First-principles data

| crystal | symmetry | system | method | density of states within about 0.2 eV of the Fermi level [states/eV per atom] |
|---|---|---|---|---|
| Sc3Pd2In3 | P-62m | (10-10) surface, 19.2 Å film | PBEsol | 0.715 |
| hexagonal CuPdLa2Ge2 | No. 187 | - | optB88-vdW | 0.562 |